First-principles data

Calculations on a S_Ge-O_i pair in germanium (at the measured lattice, charge +1, spin 1/2, about C1 symmetry, nucleus: Ge with 4 Ge at 2.44 to 2.45 Å, 3.94 Å from the atom with the most spin) with HSE06 (remark: the isotropic part lacks core polarization) yield an isotropic ⁷³Ge hyperfine coupling a of -20.3 MHz and an axial ⁷³Ge hyperfine coupling b (A∥ = a + 2b) of -1.33 MHz.

Calculations on an Al_Ge-P_Ge pair in alpha-quartz germanium(IV) oxide [P3121, No. 152] (charge +1, spin 1/2, about C1 symmetry, nucleus: Ge with 4 O at 1.72 to 1.75 Å, 3.48 Å from the atom with the most spin) with r²SCAN on HSE06 geometries (remark: HSE06, which gave the structure, may spread the hole too far; the isotropic part lacks core polarization) yield an isotropic ⁷³Ge hyperfine coupling a of 2.43 MHz and an axial ⁷³Ge hyperfine coupling b (A∥ = a + 2b) of -0.07 MHz.

With DD-PBE0 on HSE06 geometries, we obtain for Ni on Si's site in zinc-blende SiGe [F-43m] (an ordered alloy, charge -2, spin 1, about C3v symmetry, nucleus: Ge with 1 Ni at 2.33 Å and 3 Si at 2.37 Å, 2.33 Å from the atom with the most spin) (remark: rough, as it's sensitive to the k-mesh; the isotropic part lacks core polarization) an isotropic ⁷³Ge hyperfine coupling a of 4.58 MHz and an axial ⁷³Ge hyperfine coupling b (A∥ = a + 2b) of 0.05 MHz.